## AlN (aluminum nitride), complex formed by a Ca atom occupying an Al lattice site and a missing Al atom (CaAl–VAl), spin-polarized, total moment 2 μB at charge state -2 and 1 μB at charge state -3, not the lowest-energy structure but a metastable one at charge state -2
HISS results
remark: the pair isn't bound at some charges; such barriers missed their lab check, and real ones can be far lower
Marcus barrier for electron capture in charge state -2: 1.92 eV
activation barrier for capture of a hole at charge -3, Marcus model: 1.42 eV